Computed values

Compound	Space group	Case	Functional	E_vac − E_VBM [eV]
K2TeOF4	Cmcm	(010) surface, ending in K over TeF4, from the bulk band edges	DFT-r2SCAN	5.83
HgCd2O3	R-3m	(10-14) surface, ending in O over Cd, from the bulk band edges	DFT-HSE06	5.95